Within PBEsol on r2SCAN geometries, slip by 1/3[2-1-10] on (0001) in Mg (P63/mmc) (remark: not checked against measurements) is found to have an unstable stacking-fault energy, also relaxed sideways of 95.1 mJ/m².